Calculations on LaAlO₃ perovskite ((001)-oriented film under 0% biaxial strain, space group P1̄) with LDA (remark: not checked against measurements; its symmetry isn't settled) yield a theoretical band gap of 3.8 eV.

Calculations on the gas-phase dissociative ionization e⁻ + GeH3(SiH3) → GeH3⁺ + SiH3 + 2 e⁻ with ωB97M-V//ωB97X-D3(BJ) (remark: not checked against measurements) yield a thermochemical onset at 0 K of 11.00 eV.

With HSE06-D3(BJ)//r²SCAN+rVV10, we obtain for the etch step *OH + *OH → *O + H2O(g) (H2O forming from OH and a neighbouring OH; once the site has reacted with 2 HBr) on pristine (0001) facet of α-Al₂O₃ (supercell cross-section 1.37 nm²) (remark: not checked against measurements; the initial surface may have a lower form; the product is barely a minimum) an E(TS) − E(adsorbed products) of 0.04 eV.

With HSE06 on r²SCAN geometries, we obtain for an O vacancy (charge +1; the missing O was bonded to 4 Zn; nearest metals Zn at 1.8 Å, Zn at 2.0 Å, Zn at 2.2 Å, Zn at 2.7 Å and Zn at 3.6 Å) in amorphous oxide of Ga and Zn in the atomic ratio 1:5 (remark: not checked against measurements; a learned potential made the glass; this form is never the stable one in HSE06) an overall ESR hyperfine broadening from In, Ga and H nuclei (standard deviation σ) of 0.4 mT, an rms EPR linewidth ΔB_rms (whole pattern, In, Ga and H hyperfine structure, top-contributing nucleus left out) of 0.3 mT and a spin delocalization (participation ratio, fraction of the ~150-atom cell) of 0.066.

With rev-vdW-DF2, we obtain for *NiCl₂ + *SiCl₃ → *NiCl + *SiCl₄ on Si-terminated NiSi₂(111) (remark: this method missed its lab check; a lower minimum lies just before the saddle; only an estimate, as no saddle converged; further bonds break past the saddle) an activation barrier from reactants adsorbed at infinite separation of 0.58 eV.

With PBEsol, we obtain for monoclinic HfO₂, space group P21/c, doped with lanthanum (6.25% of cation sites) and containing 1.56% compensating oxygen vacancies (in-plane cell vectors of the polar phase's (001) plane scaled by -3% biaxial strain, own orientation of lowest energy, one special quasi-random Hf₃₀La₂O₆₃ cell) (remark: not checked against measurements) an average clamped static dielectric constant of 18.0, a static permittivity normal to the film at fixed strain, with its long axis along the film's normal and its twofold axis in the film's plane of 16.0, a direction-averaged optical permittivity of 5.02, a smallest principal component of the clamped static dielectric tensor of 15.6, an intermediate principal static κ at fixed strain of 18.7 and a largest principal static ε_r at constant strain of 19.7.

Calculations on the tantalum nitride TaN [Fm3̄m, no. 225] (under uniaxial tension along [111], all other stress components relaxed) with r2SCAN (remark: in r2SCAN the structure is unstable, or nearly so, even before it's strained) yield a dilatation at 15% applied strain in tension of 2.5 %, a dilatation at 17.5% applied strain in tension of 3.4 %, a dilatation at 20% applied strain in tension of 4.5 %, a dilatation at 22.5% applied strain in tension of 5.8 %, a dilatation at 25% applied strain in tension of 7.3 % and a dilatation at 27.5% applied strain in tension of 8.9 %.

Calculations on nickel interstitial in hydrogenated SiCN glass, 39 at.% hydrogen (charge state q = 0, lowest-energy site per supercell, averaged over supercells) with PBEsol on r²SCAN geometries (remark: not checked against measurements; the glass is a bond-switching model) yield an insertion energy relative to bulk Ni of 1.41 eV and an E_sol (ref. free Ni atom) of -4.05 eV.

Calculations on cleavage of the AsH–NH₂ bond in gas-phase AsH(NH₂) with r²SCAN-D4//ωB97X-D3(BJ) (remark: not checked against measurements) yield a BDE(0 K) of 2.66 eV.

Calculations on one impact of a neutral 14.3 eV Xe atom on clean Pt(111) surface (incident axis tilted 45° from the surface normal, two top-layer Pt atoms 0.97 and 1.34 Å off axis, slab T = 0 K, at the time step of largest force on the projectile) with PBEsol on r²SCAN geometries (remark: not checked against measurements; one trajectory, not a mean) yield a PE vs. resting slab + distant projectile of 5.65 eV.

Calculations on gaseous Mo(O2CH)2⁺ (quartet, cation of: bis(formato)molybdenum) with ωB97X-D3(BJ) yield a stockholder (Hirshfeld) charge on Mo of 1.04 e, a Hirshfeld charge on each formato ligand of -0.02 e, a spin population (Hirshfeld) of the molybdenum atom of 2.72 and a Hirshfeld spin population on each formato ligand of 0.14.

Calculations on an H atom (neighbours Ga at 1.61 Å (which has 3 O), Zn at 1.94 Å (4 O); nearest O at 2.64 and 2.75 Å) at an O vacancy holding one H (charge +1; as H on metal; the missing O was bonded to 1 In, 1 Ga and 2 Zn; nearest metals Ga at 1.9 Å, Zn at 2.3 Å, Zn at 2.4 Å, In at 2.5 Å and Zn at 3.2 Å) in amorphous form of InGaZnO₄ with r2SCAN (remark: such values missed their lab check, which had only other elements; a learned potential made the glass) yield a ²H C_Q of 0.069 MHz and an EFG asymmetry parameter η of 0.17.